We ran HSEsol on Vac_Mg (q = 0) in Mg2Y3CrS8 in R-3m, #166 (supercell size: 28 atoms) and found that its calculated widest band gap in the vicinity of the Fermi level is 1.156 eV, its calculated E_gap (HOMO-LUMO) is 0.000 eV, its cell spin magnetic moment is 4 μ_B and its highest spin moment of any atom is 3.068 μ_B.
When the (110) surface of cubic caesium silver iron chloride (10.7 Å thick film) is calculated with r2SCAN+rVV10 (remark: not the ground state), the highest spin moment of any atom is 4.021 μ_B.
We ran SevenNet-0 (machine-learned potential) on Co_Cu (next to 8 Al and 2 Ru) in RuIrCu2Al8 in P422, #89 (1 out of 8) and found that its substitution energy E_sub is -0.7 eV.
When the (010) surface of Rb4Hg2O in C2/m, #12 (6.3 Å thick film) is calculated with PBEsol, the calculated E_gap is 0.0 eV.
When the (100) surface of Cs2CuAuCl2Br4 in I4/mmm, #139 (3.7 Å thick film) is calculated with HSE06, the calculated E_gap is 1.5 eV.
We ran PET-MAD-S 1.6 (machine-learned potential) on In substituting for Ge in Zr3Nb2Ge3 in P63/mcm (1 in 12) and found that its substitution energy E_sub is 1.5 eV.
We ran HSE06 on the (100) surface of YScInN3 in P4/nmm (9.9 Å film) (remark: doubtful: it includes the strain energy of another functional's geometry) and found that its E_surf is 2.1 J/m2.
We ran HSE06 on Ti7BiGa4N4 in P-6m2, #187 (pair arrangement: intermediate) (remark: doubtful: it includes the strain energy of another functional's geometry) and found that its energy change ΔE on forming the pair from isolated defects is -0.392 eV.
We ran r2SCAN on In_Sn in MgCd3Sn2O8 in Imm2, #44 (1 out of 4) and found that its calculated E_gap (HOMO-LUMO) is 0.000 eV.
When Hf4IrAu in P4/mmm, #123 is calculated with r2SCAN, the average DOS within approximately ±0.4 eV of the Fermi level is 0.519 states/eV per atom.
We ran PBEsol on Ta7NbC4 in Pm, #6 and found that its bulk modulus B is 271 GPa.
When Ti4MnIr in P4/mmm, #123 is calculated with r2SCAN+rVV10, the average DOS within approximately ±0.4 eV of the Fermi level is 1.005 states/eV per atom, the spin polarization P close to the Fermi level is -24.29 % and the highest spin moment of any atom is 1.503 μ_B.
We ran HSE06 on a (100) slab of InAlO3 (slab thickness of about 10 Å, surface indexed in the ordered cell) and found that its IP is 7.8 eV.
We ran r2SCAN+rVV10 on CoSn2 (cobalt distannide) in I4/mcm, #140 and found that its formation energy is 0.0 eV per atom.
We ran HSE12s on MoPd4 in I4/m, #87 and found that its average DOS within approximately ±0.4 eV of the Fermi level is 0.589 states/eV per atom.
When Cs2Ga2P2O in C2/m, #12 is calculated with PBEsol, the volume is 24 A^3/atom.